First-principles data

a pair of neutral Kr and In atoms in vacuum (lowest-energy state found, zero impact parameter, as a function of c.m. collision energy) was studied in scalar-relativistic ωB97M-V (remark: not checked against measurements), where its minimum approach distance at an energy of 1 eV equals 2.511 Å, its minimum approach distance at an energy of 3 eV equals 2.184 Å, its minimum approach distance at an energy of 10 eV equals 1.825 Å, its minimum approach distance at an energy of 30 eV equals 1.510 Å, its minimum approach distance at an energy of 100 eV equals 1.182 Å and its minimum approach distance at an energy of 300 eV equals 0.924 Å.

Within scalar-relativistic LDA, an isolated pair of neutral Pt and Hg atoms (lowest electronic state found, head-on collision, by centre-of-mass energy) (remark: not checked against measurements) is found to have a minimum approach distance at an energy of 300 eV of 1.039 Å, a minimum approach distance at an energy of 1000 eV of 0.791 Å and a minimum approach distance at an energy of 3000 eV of 0.596 Å.

an isolated pair of neutral Sc and Ru atoms (lowest electronic state found, head-on collision, by centre-of-mass energy) was studied in scalar-relativistic r²SCAN (remark: not checked against measurements), where its minimum approach distance at an energy of 1 eV equals 1.514 Å, its minimum approach distance at an energy of 3 eV equals 1.469 Å, its minimum approach distance at an energy of 10 eV equals 1.368 Å, its minimum approach distance at an energy of 30 eV equals 1.216 Å, its minimum approach distance at an energy of 100 eV equals 1.001 Å and its minimum approach distance at an energy of 300 eV equals 0.799 Å.

Within scalar-relativistic Hartree-Fock, a pair of neutral Ne and Lu atoms in vacuum (lowest-energy state found, zero impact parameter, as a function of c.m. collision energy) (remark: not checked against measurements) is found to have a minimum approach distance at an energy of 1000 eV of 0.505 Å and a minimum approach distance at an energy of 3000 eV of 0.3462 Å.

a pair of neutral Zn and Pd atoms in vacuum (lowest-energy state found, zero impact parameter, as a function of c.m. collision energy) was studied in scalar-relativistic r²SCAN (remark: not checked against measurements), where its minimum approach distance at an energy of 1000 eV equals 0.615 Å and its minimum approach distance at an energy of 3000 eV equals 0.4451 Å.

a pair of neutral Cl and Co atoms in vacuum (lowest-energy state found, zero impact parameter, as a function of c.m. collision energy) was studied in scalar-relativistic PBE0 (remark: not checked against measurements), where its minimum approach distance at an energy of 1000 eV equals 0.4783 Å and its minimum approach distance at an energy of 3000 eV equals 0.3214 Å.

a pair of neutral Pd and Pt atoms in vacuum (lowest-energy state found, zero impact parameter, as a function of c.m. collision energy) was studied in scalar-relativistic MP2 (remark: not checked against measurements; lacks spin-orbit coupling, which matters here), where its minimum approach distance at an energy of 1 eV equals 1.895 Å, its minimum approach distance at an energy of 3 eV equals 1.818 Å, its minimum approach distance at an energy of 10 eV equals 1.662 Å, its minimum approach distance at an energy of 30 eV equals 1.466 Å and its minimum approach distance at an energy of 100 eV equals 1.212 Å.

Within scalar-relativistic PBE0, a pair of neutral O and Bi atoms in vacuum (lowest-energy state found, zero impact parameter, as a function of c.m. collision energy) (remark: not checked against measurements) is found to have a minimum approach distance at an energy of 300 eV of 0.730 Å, a minimum approach distance at an energy of 1000 eV of 0.510 Å and a minimum approach distance at an energy of 3000 eV of 0.3429 Å.

Within scalar-relativistic PBE0, a pair of neutral O and Y atoms in vacuum (lowest-energy state found, zero impact parameter, as a function of c.m. collision energy) (remark: not checked against measurements) is found to have a minimum approach distance at an energy of 1000 eV of 0.430 Å and a minimum approach distance at an energy of 3000 eV of 0.2795 Å.

a pair of neutral Li and Sr atoms in vacuum (lowest-energy state found, zero impact parameter, as a function of c.m. collision energy) was studied in scalar-relativistic r²SCAN (remark: not checked against measurements), where its minimum approach distance at an energy of 1 eV equals 2.299 Å, its minimum approach distance at an energy of 3 eV equals 1.825 Å, its minimum approach distance at an energy of 10 eV equals 1.368 Å, its minimum approach distance at an energy of 30 eV equals 1.052 Å, its minimum approach distance at an energy of 100 eV equals 0.728 Å and its minimum approach distance at an energy of 300 eV equals 0.4988 Å.

Within scalar-relativistic PBE0, an isolated pair of neutral K and Hg atoms (lowest electronic state found, head-on collision, by centre-of-mass energy) (remark: not checked against measurements) is found to have a minimum approach distance at an energy of 1000 eV of 0.632 Å and a minimum approach distance at an energy of 3000 eV of 0.4442 Å.

Within scalar-relativistic r²SCAN, an isolated pair of neutral Ca and Ag atoms (lowest electronic state found, head-on collision, by centre-of-mass energy) (remark: not checked against measurements) is found to have a minimum approach distance at an energy of 1000 eV of 0.592 Å and a minimum approach distance at an energy of 3000 eV of 0.4031 Å.

a pair of neutral Re and Hg atoms in vacuum (lowest-energy state found, zero impact parameter, as a function of c.m. collision energy) was studied in scalar-relativistic LDA (remark: not checked against measurements), where its minimum approach distance at an energy of 300 eV equals 1.020 Å, its minimum approach distance at an energy of 1000 eV equals 0.780 Å and its minimum approach distance at an energy of 3000 eV equals 0.590 Å.

Within scalar-relativistic ωB97M-V, an isolated pair of neutral C and Te atoms (lowest electronic state found, head-on collision, by centre-of-mass energy) (remark: not checked against measurements) is found to have a minimum approach distance at an energy of 1000 eV of 0.4338 Å and a minimum approach distance at an energy of 3000 eV of 0.2746 Å.

Within scalar-relativistic Hartree-Fock, a pair of neutral P and Tl atoms in vacuum (lowest-energy state found, zero impact parameter, as a function of c.m. collision energy) (remark: not checked against measurements; lacks spin-orbit coupling, which matters here) is found to have a minimum approach distance at an energy of 1 eV of 2.138 Å, a minimum approach distance at an energy of 3 eV of 1.936 Å, a minimum approach distance at an energy of 10 eV of 1.658 Å, a minimum approach distance at an energy of 30 eV of 1.377 Å and a minimum approach distance at an energy of 100 eV of 1.082 Å.

a pair of neutral Hf and Pt atoms in vacuum (lowest-energy state found, zero impact parameter, as a function of c.m. collision energy) was studied in scalar-relativistic ωB97M-V (remark: not checked against measurements), where its minimum approach distance at an energy of 300 eV equals 0.988 Å, its minimum approach distance at an energy of 1000 eV equals 0.763 Å and its minimum approach distance at an energy of 3000 eV equals 0.580 Å.

a pair of neutral H and W atoms in vacuum (lowest-energy state found, zero impact parameter, as a function of c.m. collision energy) was studied in scalar-relativistic ωB97M-V (remark: not checked against measurements; lacks spin-orbit coupling, which matters here), where its minimum approach distance at an energy of 1 eV equals 1.197 Å, its minimum approach distance at an energy of 3 eV equals 1.121 Å, its minimum approach distance at an energy of 10 eV equals 0.960 Å, its minimum approach distance at an energy of 30 eV equals 0.763 Å and its minimum approach distance at an energy of 100 eV equals 0.544 Å.

a pair of neutral C and Ar atoms in vacuum (lowest-energy state found, zero impact parameter, as a function of c.m. collision energy) was studied in scalar-relativistic PBE0 (remark: not checked against measurements), where its minimum approach distance at an energy of 1 eV equals 1.719 Å, its minimum approach distance at an energy of 3 eV equals 1.460 Å, its minimum approach distance at an energy of 10 eV equals 1.194 Å, its minimum approach distance at an energy of 30 eV equals 0.974 Å, its minimum approach distance at an energy of 100 eV equals 0.741 Å and its minimum approach distance at an energy of 300 eV equals 0.510 Å.

a neutral N atom interacting with a second neutral N atom in vacuum (lowest-energy state found, zero impact parameter, as a function of c.m. collision energy) was studied in scalar-relativistic MP2 (remark: not checked against measurements), where its minimum approach distance at an energy of 1000 eV equals 0.2187 Å and its minimum approach distance at an energy of 3000 eV equals 0.119 Å.

a pair of neutral H and In atoms in vacuum (lowest-energy state found, zero impact parameter, as a function of c.m. collision energy) was studied in scalar-relativistic Hartree-Fock (remark: not checked against measurements), where its minimum approach distance at an energy of 1000 eV equals 0.1994 Å and its minimum approach distance at an energy of 3000 eV equals 0.1067 Å.

a pair of neutral Rh and La atoms in vacuum (lowest-energy state found, zero impact parameter, as a function of c.m. collision energy) was studied in scalar-relativistic ωB97M-V (remark: not checked against measurements), where its minimum approach distance at an energy of 1000 eV equals 0.718 Å and its minimum approach distance at an energy of 3000 eV equals 0.521 Å.

a pair of neutral O and Au atoms in vacuum (lowest-energy state found, zero impact parameter, as a function of c.m. collision energy) was studied in scalar-relativistic ωB97M-V (remark: not checked against measurements), where its minimum approach distance at an energy of 1000 eV equals 0.494 Å and its minimum approach distance at an energy of 3000 eV equals 0.3338 Å.

a pair of neutral Al and Ga atoms in vacuum (lowest-energy state found, zero impact parameter, as a function of c.m. collision energy) was studied in scalar-relativistic LDA (remark: not checked against measurements), where its minimum approach distance at an energy of 1000 eV equals 0.4605 Å and its minimum approach distance at an energy of 3000 eV equals 0.3066 Å.

Within scalar-relativistic CCSD(T), a pair of neutral O and Cl atoms in vacuum (lowest-energy state found, zero impact parameter, as a function of c.m. collision energy) (remark: not checked against measurements) is found to have a minimum approach distance at an energy of 1000 eV of 0.3365 Å and a minimum approach distance at an energy of 3000 eV of 0.2049 Å.

an isolated pair of neutral Sr and Te atoms (lowest electronic state found, head-on collision, by centre-of-mass energy) was studied in scalar-relativistic r²SCAN (remark: not checked against measurements), where its minimum approach distance at an energy of 1 eV equals 2.156 Å, its minimum approach distance at an energy of 3 eV equals 2.063 Å, its minimum approach distance at an energy of 10 eV equals 1.859 Å, its minimum approach distance at an energy of 30 eV equals 1.579 Å, its minimum approach distance at an energy of 100 eV equals 1.245 Å and its minimum approach distance at an energy of 300 eV equals 0.955 Å.

an isolated pair of neutral K and As atoms (lowest electronic state found, head-on collision, by centre-of-mass energy) was studied in scalar-relativistic Hartree-Fock (remark: not checked against measurements), where its minimum approach distance at an energy of 1 eV equals 2.439 Å, its minimum approach distance at an energy of 3 eV equals 2.146 Å, its minimum approach distance at an energy of 10 eV equals 1.692 Å, its minimum approach distance at an energy of 30 eV equals 1.354 Å, its minimum approach distance at an energy of 100 eV equals 1.042 Å and its minimum approach distance at an energy of 300 eV equals 0.764 Å.

a pair of neutral N and Ca atoms in vacuum (lowest-energy state found, zero impact parameter, as a function of c.m. collision energy) was studied in scalar-relativistic r²SCAN (remark: not checked against measurements), where its minimum approach distance at an energy of 3000 eV equals 0.2058 Å.

Within scalar-relativistic ωB97M-V, an isolated pair of neutral C and Ba atoms (lowest electronic state found, head-on collision, by centre-of-mass energy) (remark: not checked against measurements) is found to have a minimum approach distance at an energy of 1000 eV of 0.4401 Å and a minimum approach distance at an energy of 3000 eV of 0.2794 Å.

an isolated pair of neutral Cl atoms (lowest electronic state found, head-on collision, by centre-of-mass energy) was studied in scalar-relativistic LDA (remark: not checked against measurements), where its minimum approach distance at an energy of 1000 eV equals 0.4385 Å and its minimum approach distance at an energy of 3000 eV equals 0.2777 Å.

an isolated pair of neutral Si and As atoms (lowest electronic state found, head-on collision, by centre-of-mass energy) was studied in scalar-relativistic ωB97M-V (remark: not checked against measurements), where its minimum approach distance at an energy of 1000 eV equals 0.487 Å and its minimum approach distance at an energy of 3000 eV equals 0.3217 Å.

a pair of neutral Mn and Ge atoms in vacuum (lowest-energy state found, zero impact parameter, as a function of c.m. collision energy) was studied in scalar-relativistic Hartree-Fock (remark: not checked against measurements), where its minimum approach distance at an energy of 1000 eV equals 0.538 Å and its minimum approach distance at an energy of 3000 eV equals 0.3813 Å.

an isolated pair of neutral Ni and Hg atoms (lowest electronic state found, head-on collision, by centre-of-mass energy) was studied in scalar-relativistic Hartree-Fock (remark: not checked against measurements), where its minimum approach distance at an energy of 3000 eV equals 0.4859 Å.